Computed values

Within DFT (PBEsol), As substituting for P in Ba8Pd3P (R-3m) (1 in 4) is found to have an electronic DOS in a window of about ±0.4 eV centered on the Fermi energy of 0.795 states/eV per atom.

Hf2MoPtSi2 (Pmc21) was studied in rev-vdW-DF2, where its electronic DOS in a window of about ±0.4 eV centered on the Fermi energy equals 0.676 states/eV per atom.

Ni3GaTe2 (P63/mmc) was studied in DFT-LDA, where its electronic DOS in a window of about ±0.4 eV centered on the Fermi energy equals 0.625 states/eV per atom.

Within r2SCAN+D3(BJ), Hf2Zr2Se3STe4 (Cm) is found to have an electronic DOS in a window of about ±0.4 eV centered on the Fermi energy of 0.239 states/eV per atom and an E_mix (ref. HfZrSe2Te2 and HfZrS2Te2, both P-3m1) of -0.159 meV/atom.

A neutral Cd vacancy defect (site 2 of 2) in Cd3S2Se (Immm) (30-atom cell) was studied in DFT (PBEsol), where its electronic DOS in a window of about ±0.4 eV centered on the Fermi energy equals 0.441 states/eV per atom.

Within HSEsol, Mg6Ag5Sn (C2/m) is found to have an electronic DOS in a window of about ±0.4 eV centered on the Fermi energy of 0.242 states/eV per atom.

Nb substituting for Ta in Ba3Ta2O7 (I4/mmm) (1 in 4) was studied in hybrid DFT (HSE06), where its electronic DOS in a window of about ±0.4 eV centered on the Fermi energy equals 0.213 states/eV per atom.

B2 NiAl was studied in PBEsol+SOC, where its electronic DOS in a window of about ±0.4 eV centered on the Fermi energy equals 0.445 states/eV per atom.